Simulation summary

At the r²SCAN+rVV10 level, OH adsorbed on amorphous SiO2 with 4.1 OH per nm² (0.69 intact molecules per nm²) (remark: this method missed its lab check; distant slab atoms move, so it may depend on the cell's size; one small patch, and a learned potential made the glass; the surface is metastable, as it has a lower form; a bond of the surface opens) shows an adsorption energy (negative if bound) of -0.88 eV.